Task: estimate the PBEsol + defect scattering theory result for Al at the Ni position (Al_Ni) in NiSi2 (nickel disilicide) [Fm-3m, cubic] (remark: not checked against measurements; the real crystal may never be dilute in its defects).
Answer: residual resistivity increase per at.% of defects, dilute limit 8.85 μΩ cm per at.%